Simulation summary

Within GGA-PBEsol, Mn₄Co₈Pb₃Sb (Pm-3m) is found to have a net magnetic moment of 1.32 μB per atom.

The (001) facet of NiCu (C2/m) (film 4.2 angstroms in thickness) was studied in vdW-DF-cx, where its net magnetic moment equals 0.19 μB per atom.

Rh₂AgCu₃ (P4/mmm) was studied in HSE, where its net magnetic moment equals 0.39 μB per atom.

A (001)-oriented slab of Co₅Ni₂ (approximately 11 Å thick, {210} in cubic notation, with copper replacing the outermost cobalt) was studied in HISS (remark: doubtful: the run may have ended in a false, metastable or unconverged electronic or spin state), where its net magnetic moment equals 1.33 μB per atom.